Computed values

Compound & Space group & Case & Method & Remark & Result \\
\hline
IrCuAl6 intermetallic & P4/mmm & Mn dopant on a Cu site, 1 out of 4 & HSE12 & - & density of states within about 0.4 eV of the Fermi level 0.309 states/eV per atom; spin polarisation near the Fermi level 3.96 %; largest spin moment on one atom 4.109 μB \\
CrAl3 intermetallic & I4/mmm & - & DFT-PBEsol & - & density of states within about 0.4 eV of the Fermi level 0.470 states/eV per atom; largest spin moment on one atom 1.789 μB \\
Ru3Pt5Al8 intermetallic & Pm-3m & - & v2-sregTM & doubtful & density of states within about 0.4 eV of the Fermi level 0.427 states/eV per atom \\
Pt7Pd & Fm-3m & Au substituting for Pt (next to 12 Pt), 1 in 28 & DFT-HSE06 & - & density of states within about 0.4 eV of the Fermi level 1.206 states/eV per atom \\
UAu2Al2 intermetallic & Cmme & - & SOGGA11 & not the ground state & density of states within about 0.4 eV of the Fermi level 1.462 states/eV per atom; spin polarisation near the Fermi level 63.27 %; largest spin moment on one atom 2.236 μB \\
Ti4VMo intermetallic & Amm2 & - & DFT-HSE06 & - & density of states within about 0.4 eV of the Fermi level 0.846 states/eV per atom \\
V2Ir3Zn intermetallic & P4/mmm & Al dopant on a Zn site, 1 out of 4 & DFT-HSE06 & - & density of states within about 0.4 eV of the Fermi level 0.632 states/eV per atom \\
Ti13Nb3 intermetallic & Amm2 & Ta dopant on a Ti site (site 1 of 7), 1 out of 26 & vdW-DF2 & - & density of states within about 0.4 eV of the Fermi level 1.467 states/eV per atom \\
SrIrZn2 intermetallic & R3m & La dopant on a Sr site, 1 out of 8 & BEEF-vdW & doubtful & density of states within about 0.4 eV of the Fermi level 0.470 states/eV per atom \\
HfMoCN & P31m & - & DFT-PBEsol & - & density of states within about 0.4 eV of the Fermi level 0.437 states/eV per atom; shear modulus (Hill average) 117.0 GPa; Young's modulus (Hill average) 305.7 GPa; elastic constant C11 387.9 GPa; elastic constant C12 219.5 GPa; elastic constant C13 155.7 GPa \\
Zr6NbMoC8 (zirconium niobium molybdenum carbide) & C2/m & P dopant on a C site (site 2 of 4), 1 out of 24 & DFT-r2SCAN & doubtful: the cells may differ in a second way, such as a distortion that only some of them made, so their differences needn't come from the stated change & density of states within about 0.4 eV of the Fermi level 0.196 states/eV per atom \\
CsNi2F6 (cesium nickel fluoride) & I41/amd & - & DFT-r2SCAN & - & density of states within about 0.4 eV of the Fermi level 0.249 states/eV per atom; spin polarisation near the Fermi level 51.33 %; largest spin moment on one atom 1.378 μB \\
Ta3NbW2Ru2 & Pmm2 & - & r²SCAN+SOC & - & density of states within about 0.4 eV of the Fermi level 0.478 states/eV per atom \\
TaFeCo4 & F-43m & Nb substituting for Ta, 1 in 4 & vdW-DF-cx & - & density of states within about 0.4 eV of the Fermi level 1.338 states/eV per atom; spin polarisation near the Fermi level -54.40 %; net spin moment of the cell 25.8 μB; largest spin moment on one atom 2.675 μB \\
Zr2RhPt3Si4 & P-4m2 & neutral Rh vacancy, 40-atom cell & DFT-HSE06 & - & density of states within about 0.4 eV of the Fermi level 0.218 states/eV per atom \\
Li2SrAg2P2 (lithium strontium silver phosphide) & R-3m & - & r²SCAN+SOC & - & density of states within about 0.4 eV of the Fermi level 0.077 states/eV per atom \\
Ni31Si12 (nickel silicide) & P321 & neutral Ni vacancy (site 8 of 8), 43-atom host supercell & DFT-r2SCAN & - & density of states within about 0.4 eV of the Fermi level 0.668 states/eV per atom \\
Cu2CoRhAl7 & C2 & - & MS-PBEl & - & density of states within about 0.4 eV of the Fermi level 0.307 states/eV per atom \\
Pt2Pd intermetallic & I4/mmm & Ga dopant on a Pt site, 1 out of 18 & SCAN+rVV10 & - & density of states within about 0.4 eV of the Fermi level 1.276 states/eV per atom \\
half-Heusler MgPdSb & - & - & DFT-r2SCAN & - & density of states within about 0.4 eV of the Fermi level 0.384 states/eV per atom \\
V7Ge (vanadium germanide) & Pm-3 & As dopant on a Ge site, 1 out of 4 & r²SCAN+SOC & - & density of states within about 0.4 eV of the Fermi level 0.949 states/eV per atom \\
MgTiRh4Zn2 & P4/mmm & neutral Rh-on-Mg antisite, 32-atom cell & DFT-HSE06 & - & density of states within about 0.4 eV of the Fermi level 0.339 states/eV per atom \\
Sc4As3Te & Cmmm & Mo dopant on a Sc site (next to 5 As and 1 Te), 1 out of 16 & DFT-HSE06 & - & density of states within about 0.4 eV of the Fermi level 0.237 states/eV per atom \\
PtNi3Si5 (platinum nickel silicide) & P3m1 & In dopant on a Si site (site 5 of 5), 1 out of 20 & MGGAC & - & density of states within about 0.4 eV of the Fermi level 0.282 states/eV per atom \\